Simulation summary

r2SCAN+rVV10 run on monoclinic (P21/c) HfO2 with Mg on 3.12% of the cation sites and compensating vacancies on 1.56% of the O sites, clamped to the polar phase's (111) plane at +3% biaxial strain, in its own lowest orientation, one quasi-random Hf31MgO63 cell finished: Mg effective coordination number = 5.8, d_mean(Mg), bond length = 2.122 Å, Hf effective coordination number = 6.6, d_mean(Hf), bond length = 2.126 Å, O effective coordination number = 3.4, d_mean(O), bond length = 2.124 Å
r2SCAN+rVV10 run on wurtzite Al0.67Sc0.33N with Mg on 4.17% of the cation sites and Hf on 4.17% of the cation sites, stress-free, one quasi-random Al28Sc16Hf2Mg2N48 cell finished: Mg effective coordination number = 4.0, d_mean(Mg), bond length = 2.062 Å, N effective coordination number = 3.8, d_mean(N), bond length = 1.961 Å
r2SCAN+rVV10 run on charge-compensated Mg-doped Hf₀.₅Zr₀.₅O₂, space group Pbcn (No. 60), 3.12% cation-site doping, 1.56% of O sites vacant, fully relaxed, single Zr₁₆Hf₁₅MgO₆₃ SQS finished: Mg effective coordination number = 4.9, d_mean(Mg), bond length = 2.037 Å, Hf effective coordination number = 5.7, d_mean(Hf), bond length = 2.078 Å, Zr effective coordination number = 5.7, d_mean(Zr), bond length = 2.092 Å
r2SCAN+rVV10 run on magnesium-doped wurtzite ZnO (66.7% of cation sites), (0001) thin film under +2% biaxial strain, one quasirandom Mg₃₂Zn₁₆O₄₈ supercell finished: Mg effective coordination number = 4.0, d_mean(Mg), bond length = 1.978 Å, Zn effective coordination number = 4.0, d_mean(Zn), bond length = 1.987 Å, O effective coordination number = 4.0, d_mean(O), bond length = 1.981 Å
r2SCAN+rVV10 run on P21/c ZrO₂ with 3.12% of the cations replaced by Mg and 3.12% by W, fully relaxed, single Zr₃₀MgWO₆₄ SQS finished: Mg effective coordination number = 6.1, d_mean(Mg), bond length = 2.143 Å, Zr effective coordination number = 6.7, d_mean(Zr), bond length = 2.139 Å, W effective coordination number = 6.3, d_mean(W), bond length = 1.971 Å
r2SCAN+rVV10 run on polar orthorhombic (Pca21) Hf0.5Zr0.5O2 with Mg on 6.25% of the cation sites and compensating vacancies on 3.12% of the O sites, (111) film at +2% biaxial strain, one quasi-random Hf15Zr15Mg2O62 cell finished: Mg effective coordination number = 4.8, d_mean(Mg), bond length = 2.069 Å, Hf effective coordination number = 6.5, d_mean(Hf), bond length = 2.131 Å, Zr effective coordination number = 6.5, d_mean(Zr), bond length = 2.150 Å
r2SCAN+rVV10 run on tetragonal P42/nmc ZrO₂ with Mg substituting 3.12% of the cation sites and charge-compensating vacancies on 1.56% of the O sites, epitaxially strained to the (111) plane of the polar phase at -2% biaxial strain, in its own lowest-energy orientation, single Zr₃₁MgO₆₃ SQS finished: Mg effective coordination number = 5.4, d_mean(Mg), bond length = 2.106 Å, Zr effective coordination number = 6.7, d_mean(Zr), bond length = 2.148 Å, O effective coordination number = 3.4, d_mean(O), bond length = 2.147 Å
r2SCAN+rVV10 run on rock-salt MgO with 4 Be for Mg in 16 formula units, one quasi-random cell, (001) film clamped to the lattice of TiN, space group P1 (remark: not checked against measurements) finished: effective coordination number (ECoN) of Mg = 5.7, maximum Mg displacement from the ideal position = 0.26 Å, maximum O displacement from the ideal position = 0.31 Å
r2SCAN+rVV10 run on layered hexagonal polymorph of ZnO (kept unbuckled) with magnesium on 50% of all metal sites and every other basal plane left dopant-free, Zn₂₄Mg₂₄O₄₈ supercell, cell shape and volume relaxed to zero stress finished: Mg effective coordination number = 4.8, d_mean(Mg), bond length = 2.039 Å, Zn effective coordination number = 4.8, d_mean(Zn), bond length = 2.039 Å, O effective coordination number = 4.8, d_mean(O), bond length = 2.039 Å
r2SCAN+rVV10 run on monoclinic Hf₀.₅Zr₀.₅O₂, space group P21/c, doped with magnesium (3.12% of cation sites) and containing 1.56% compensating oxygen vacancies, epitaxially strained to the (111) plane of the polar phase at -1% biaxial strain, in its own lowest-energy orientation, single Zr₁₆Hf₁₅MgO₆₃ SQS (remark: the monoclinic phase is strongly distorted) finished: Mg effective coordination number = 5.4, d_mean(Mg), bond length = 2.101 Å, Hf effective coordination number = 6.3, d_mean(Hf), bond length = 2.113 Å, Zr effective coordination number = 6.3, d_mean(Zr), bond length = 2.126 Å